Q: What does DFT (r2SCAN) give for Lu12Ta3ReO28 (C2)?
A: The bulk modulus is 162 GPa.

Q: What does DFT (r2SCAN) give for BaNbMo2Te3 (P21/m)?
A: The bulk modulus is 51 GPa.